Simulation summary

compound & symmetry & method & remark & ΔH_mix relative to Ti3Nb2Ru5 (P2/m) and Ti3Ta2Ru5 (P2/m) [meV per atom] \\
\hline
Ti3TaNbRu5 intermetallic & Pm & rSCAN & doubtful: it includes the strain energy of another functional's geometry & 0.045 \\